{"compound": "BaCa2P2", "space_group": "P-3m1, trigonal", "system": "(10-11)-oriented surface, 14.5-Å-thick slab", "method": "PET-OMAD-S (machine-learned potential)", "surface formation energy [J m⁻²]": 0.44}
{"compound": "Ba2Zn2Al", "space_group": "C2/m", "system": "(010) surface, 4.9 Å film", "method": "DFT-PBEsol", "surface formation energy [J m⁻²]": 0.51}
{"compound": "MoTa2", "space_group": "P-3m1, trigonal", "system": "(11-20)-oriented surface, 9.1-Å-thick slab", "method": "DFT-r2SCAN", "surface formation energy [J m⁻²]": 2.69}
{"compound": "MgAg2GeS4", "space_group": "I-4", "system": "(100) surface, 8.5 Å film", "method": "r2SCAN+rVV10", "surface formation energy [J m⁻²]": 0.79}
{"compound": "Cu5MgSc6", "space_group": "Cmmm, orthorhombic", "system": "(010)-oriented surface, 20.8-Å-thick slab", "method": "DFT-PBEsol", "surface formation energy [J m⁻²]": 1.36}
{"compound": "ScTiCu4Al2", "space_group": "I41/amd", "system": "(110) surface, 10.7 Å film", "method": "MACE-MPA-0 (machine-learned potential)", "surface formation energy [J m⁻²]": 1.57}
{"compound": "CrCu3Pd3", "space_group": "P63/m, hexagonal", "system": "(0001)-oriented surface, 8.8-Å-thick slab", "method": "DFT-HSE06", "remark": "not the ground state; doubtful: it includes the strain energy of another functional's geometry", "surface formation energy [J m⁻²]": 1.21}
{"compound": "In3Zn2", "space_group": "P4/mbm, tetragonal", "system": "(100)-oriented surface, 3.6-Å-thick slab", "method": "DFT-HSE06", "remark": "doubtful: it includes the strain energy of another functional's geometry", "surface formation energy [J m⁻²]": 0.58}